Task: estimate the HISS result for a (101)-oriented surface of Ti2RuNi2Al5 (space group P4/mmm) (t_film = 11.4 Å).
Answer: calculated band-gap energy 0.00 eV

Q: What does DFT (PBEsol) give for neutral H at an interstitial site (H_i) in Ta5Pd (space group P4/mmm) (24-atom host supercell, chemical potentials taken from the elemental phases)?
A: The energy of formation is -0.36 eV.

Task: estimate the MACE-MPA-0 (machine-learned potential) result for a (100)-oriented surface of TlIn4I5 (space group Immm) (t_film = 7.2 Å).
Answer: E_surf 0.13 J/m^2

Task: estimate the HSE06 hybrid DFT result for the (100) surface of V5Ga3 (space group I-4m2) (9.1 Å film) (remark: doubtful: it includes the strain energy of another functional's geometry).
Answer: E_surf 2.44 J/m^2